A nanosheet of bismuth telluride chloride (space group P6$_{3}$mc, No. 186) (layer count 1) was studied in rev-vdW-DF2, where its electron band mass equals 0.15 m₀.

Within WC, a (110)-oriented MgY$_{2}$ surface (space group P4/mmm, No. 123) (film thickness 10.3 Å) is found to have a workfunction of 2.53 eV.

a (001)-oriented magnesium metavanadate surface (space group C2/c, No. 15) (film thickness 5.4 Å) was studied in PBEsol+U, where its computed direct band gap equals 2.885 eV.

Within DFT-HSE06, a (110)-oriented Heusler HfNi$_{2}$Al surface (film thickness 8.5 Å) is found to have a workfunction of 4.00 eV.

Within DFT-HSE06, MgAg$_{2}$I$_{4}$ (space group I$\bar{4}$2m, No. 121) is found to have a computed band gap of 3.46 eV.

Within DFT-r2SCAN, Na$_{2}$Cu$_{2}$CrTe$_{4}$ (space group C2/m, No. 12) is found to have a magnetization M of 0.30 μB/atom.

Within DFT-PBEsol, a (100)-oriented BaCoAuP surface (space group P4/nmm, No. 129) (film thickness 5.7 Å) is found to have a maximum atom-resolved spin moment of 0.000 μB.

Al substituting for In (next to 4 Ag and 8 Ti) in Ti4AgIn3 (space group Fmmm) (1 in 12) was studied in r2SCAN+SOC, where its DOS within ~0.4 eV of E$_{F}$ equals 0.961 states/eV per atom.

Within WC, Hf replacing Ti (Hf$_\text{Ti}$) (7-fold site) in Ti$_{5}$Se$_{4}$ (space group I4/m, No. 87) (substitution level 1/15) (remark: doubtful: it includes the strain energy of another functional's geometry) is found to have an energy of substitution of 0.31 eV.

Within DFT-HSE06, Cu2CdSiS4 (space group I-42m) is found to have an electron band mass of 0.23 m₀.

Within DFT (LDA), Ni replacing Cu (Ni$_\text{Cu}$) in 3R beta-CuCNS (space group R3m, No. 160) (substitution level 1/8) (remark: doubtful: the moment doesn't fit the electron count, so bands are partly filled on this k-mesh) is found to have a net spin magnetization integrated over the cell of 0.780 μB and a maximum atom-resolved spin moment of 0.477 μB.

A (110)-oriented surface of cesium hexafluoroplatinate(IV) (space group Fm$\bar{3}$m, No. 225) (film thickness 9.5 Å) was studied in DFT-r2SCAN, where its electron affinity χ equals 4.05 eV.

Within DFT-PBEsol, Sb substituting for Se in BaSrSe2O6 (space group R-3) (1 in 8) (remark: doubtful: the result may have an error that comes from the set-up or the analysis) is found to have a maximum atom-resolved spin moment of 0.141 μB.

ordered Zr$_{0.5}$Hf$_{0.5}$S$_{1.5}$Se$_{0.5}$ (space group Cm, No. 8) was studied in r2SCAN+D3(BJ), where its mean bond length at the Se site for 3-fold coordination equals 2.672 Å.

Within DFT-HSE06, a (100)-oriented TiRh$_{2}$Si surface (space group I4/mmm, No. 139) (film thickness 7.8 Å) is found to have a DOS within ~0.2 eV of E$_{F}$ of 0.407 states/eV per atom.

The (100) surface of MgAc2O4 (space group I4/mmm) (7.9 Å film) was studied in HISS (remark: doubtful: it includes the strain energy of another functional's geometry), where its γ$_{surf}$ equals 1.10 J/m2.

Within DFT-HSE06, Rb$_{3}$K$_{2}$CuP$_{2}$ (space group R$\bar{3}$m, No. 166) is found to have an elastic stiffness coefficient c$_{44}$ of 5.06 GPa, a polycrystalline Poisson's ratio ν (Hill average) of 0.299, a v$_{L}$ (polycrystal) of 3.235 km s⁻¹, a transverse sound velocity v$_{t}$ of the polycrystalline aggregate of 1.733 km s⁻¹ and a Θ$_{D}$ (elastic) of 182.8 K.

Within DFT-r2SCAN, Y$_{3}$Al (space group Pm$\bar{3}$m, No. 221) is found to have a V/N of 27.4 Å³ per atom.

Within DFT-r2SCAN, a (100)-oriented BaMnPF surface (space group P4/nmm, No. 129) (film thickness 5.9 Å) is found to have a DOS within ~0.2 eV of E$_{F}$ of 0.303 states/eV per atom, a spin polarisation near the Fermi level of 20.95 % and a maximum atom-resolved spin moment of 3.146 μB.

Within DFT-r2SCAN, a neutral Ni vacancy in TiNbNi (space group Ima2) (24-atom cell) is found to have a DOS within ~0.4 eV of E$_{F}$ of 1.092 states/eV per atom.

Si replacing As (Si$_\text{As}$) in CsZnAs (space group C2/m, No. 12) (substitution level 1/12) was studied in DFT-HSE06 (remark: doubtful: it includes the strain energy of another functional's geometry), where its energy of substitution equals 2.47 eV.

a (001)-oriented Ti$_{8}$Nb surface (space group I4/mmm, No. 139) (film thickness 6.0 Å) was studied in DFT-r2SCAN, where its γ$_{surf}$ equals 1.78 J/m2.

Within r2SCAN+SOC, the (110) surface of MgPd5Al4 (space group P4/mmm) (8.6 Å film) is found to have a DOS within ~0.2 eV of E$_{F}$ of 0.385 states/eV per atom.

A neutral S self-interstitial (S$_\text{i}$) in PtTiNb$_{2}$S$_{8}$ (space group P3m1, No. 156) (36-atom cell, chemical potentials of the pure elements) was studied in DFT-PBEsol (remark: doubtful: it includes the strain energy of another functional's geometry), where its defect formation enthalpy ΔH$_{f}$ equals 1.27 eV.

Within SCAN+rVV10, Pt$_{2}$Ge (space group P31m, No. 157) is found to have a DOS within ~0.4 eV of E$_{F}$ of 0.211 states/eV per atom.

Within r2SCAN+SOC, Nb$_{3}$Ag$_{2}$ (space group Fmmm, No. 69) is found to have a V/N of 17.7 Å³ per atom.

A thin (110)-oriented layer of Sr$_{2}$Ni$_{3}$ (t ≈ 9 Å, outermost Sr atoms replaced with Ba) was studied in DFT-r2SCAN, where its DOS within ~0.2 eV of E$_{F}$ equals 0.856 states/eV per atom.

Within r2SCAN+SOC, a neutral B interstitial defect (B$_\text{i}$) in Sc$_{6}$ZnIn (space group P4/mmm, No. 123) (32-atom cell, chemical potentials of the pure elements) (remark: doubtful: it includes the strain energy of another functional's geometry) is found to have a defect formation enthalpy ΔH$_{f}$ of -0.38 eV.

P replacing Se (P$_\text{Se}$) (next to 6 La) in La$_{4}$YSe$_{5}$ (space group I4/mmm, No. 139) (substitution level 1/25) was studied in DFT-PBEsol, where its DOS within ~0.4 eV of E$_{F}$ equals 0.561 states/eV per atom.

Within DFT-PBEsol, Sc$_{2}$Pt$_{2}$Ga (space group Immm, No. 71) is found to have a V/N of 17.8 Å³ per atom.

The (010) surface of La2Fe2Al2C (space group C2/m) (8.4 Å film) was studied in r2SCAN+rVV10, where its computed band gap equals 0.00 eV.

Within DFT-r2SCAN, P replacing As (P$_\text{As}$) (next to 3 Al and 1 In) in In$_{2}$Al$_{4}$As$_{3}$Sb$_{3}$ (space group P1, No. 1) (substitution level 1/6) is found to have an energy of substitution of 0.04 eV.